[r2SCAN meta-GGA] Cu3Au-type PdCu3, +1.6% biaxial strain in the (001) plane, other dimensions held (remark: without LO-TO splitting): highest optical phonon frequency at Γ = 226 cm⁻¹
[PBEsol0] rhombohedral GeTe: theoretical minimum direct band gap = 1.634 eV